Computed values

| formula | system | method | remark | mean initial-state ΔEB(O 1s) relative to the same atoms with no defect [eV] |
|---|---|---|---|---|
| a-InZnO (In:Zn = 2:1) | 9 non-hydroxyl O atoms (those within 4 Å of the defect) at interstitial H (charge +1; as a hydroxyl; nearest metals Zn at 2.5 Å, In at 2.6 Å, In at 2.7 Å, In at 3.1 Å and Zn at 3.1 Å) | r²SCAN | not checked against measurements; a learned potential made the glass; includes a lasting rearrangement of the glass; without the cell's charged background, about 0.2 eV higher per unit of positive charge | -0.07 |